First-principles data

crystal; method; remark; activation energy for adatom hopping in the second easiest direction [eV]
Ni adatom on Ru(10-10); r2SCAN+rVV10; "this method missed its lab check on barriers; the program warned about an electronic state; the slab's magnetism may be an artefact"; 1.111
a single Ti adatom on bare NiSi(010), in the setting Pnma, whose b is the shortest axis; r2SCAN+rVV10; "this method missed its lab check on barriers; the adatom is metastable, as it's lower once it enters or rearranges the surface; it may sink or react before it hops; probably depends on the cell's size; the thin slab distorts; the surface is metastable, as it has a lower form"; 1.539
Cl/GaN(10-10) (single adatom, bare surface); DFT (PBEsol); the same calculation in r2SCAN+rVV10 missed its lab check on barriers; 1.379